Computed values

| Crystal | Symmetry | System | experimental value | Theory | Remark | Result |
|---|---|---|---|---|---|---|
| C15 ZrCr2 | Fd-3m, cubic | - | - | HSE | - | lowest optical phonon at the zone centre (negative if imaginary) 191.2 cm⁻¹ |
| TiVN | P3m1 | - | - | HSE | - | lowest optical phonon at the zone centre (negative if imaginary) 195.3 cm⁻¹ |
| YPtAl | P-62m | - | - | HSEsol | - | lowest optical phonon at the zone centre (negative if imaginary) 79.96 cm⁻¹ |
| La2Ge2Se | R-3m, rhombohedral | +1.5% shear strain between [0001] and [11-20] | - | r²SCAN | - | lowest optical phonon at the zone centre (negative if imaginary) 86.01 cm⁻¹ |
| Ca5B3O9F | Cm, monoclinic | - | - | r²SCAN | - | lowest optical phonon at the zone centre (negative if imaginary) 35.51 cm⁻¹; mean electronic relative permittivity 2.787; long-wavelength refractive index (mean over directions) 1.669 |
| Ca3SiO5 | P-43m, cubic | - | Ca3SiO5 (alite): refractive index 1.718 (at 589 nm); Ca3SiO5 (hatrurite, R3m): size of the birefringence 0.006 (at 589 nm, approximate value, natural mineral) | r²SCAN | - | lowest optical phonon at the zone centre (negative if imaginary) 142.4 cm⁻¹; mean electronic relative permittivity 3.112; long-wavelength refractive index (mean over directions) 1.764; birefringence (extraordinary less ordinary index) 0.000 |
| NbRuSi | P-6m2, hexagonal | +3% biaxial strain in the (10-10) plane | - | PET-OMat-S (machine-learned potential) | - | lowest optical phonon at the zone centre (negative if imaginary) 107.5 cm⁻¹ |
| Cu3RhAl4 | Cmmm, orthorhombic | - | - | PET-OMat-S (machine-learned potential) | - | lowest optical phonon at the zone centre (negative if imaginary) 49.11 cm⁻¹ |
| Ta4CoCuAl4 | Amm2, orthorhombic | - | - | GGA-PBEsol | - | lowest optical phonon at the zone centre (negative if imaginary) 85.82 cm⁻¹ |
| SrNiZnGa | R3m, rhombohedral | on the lattice of SrAgZnGa | - | HSE | - | lowest optical phonon at the zone centre (negative if imaginary) 55.43 cm⁻¹ |
| Sn3Ge4C | P3m1, trigonal | at 1.5 GPa | - | SevenNet-0 (machine-learned potential) | doubtful: it relaxed to a cell whose proportions differ from the given one's by over 8% | lowest optical phonon at the zone centre (negative if imaginary) 11.01 cm⁻¹ |
| InAl4P3N2 | R3m, rhombohedral | - | - | GGA-PBEsol | - | lowest optical phonon at the zone centre (negative if imaginary) 46.37 cm⁻¹ |
| SrMgAg5 | I-4m2, tetragonal | - | - | PET-OMAD-S (machine-learned potential) | - | lowest optical phonon at the zone centre (negative if imaginary) 62.63 cm⁻¹ |
| Ta3MoSi2 | Fmm2, orthorhombic | - | - | GGA-PBEsol | - | lowest optical phonon at the zone centre (negative if imaginary) 116.0 cm⁻¹; electron-phonon coupling constant λ 0.629; electrons' mean free path at 300 K 2.683 nm |
| Zr2RuSi2 | Immm, orthorhombic | -0.5% uniaxial strain along [001] | - | r²SCAN | - | lowest optical phonon at the zone centre (negative if imaginary) 151.4 cm⁻¹ |
| NaAlO2 | I-42d, tetragonal | - | NaAlO2 (Pna21): refractive index 1.566 (at 589 nm) | GGA-PBEsol | - | lowest optical phonon at the zone centre (negative if imaginary) 143.1 cm⁻¹; mean electronic relative permittivity 2.697; long-wavelength refractive index (mean over directions) 1.642; birefringence (extraordinary less ordinary index) 0.029 |